Simulation summary

crystal & case & theory & remark & electron work function (EWF) with adsorbate [eV] \\
\hline
clean NiSi(010) (Pnma setting, b the shortest axis) & intact adsorbed NMe3, adsorbed at an areal density of 0.89/nm² & r2SCAN on r2SCAN+rVV10 geometries & the thin slab distorts; the surface is metastable, as it has a lower form & 3.50 \\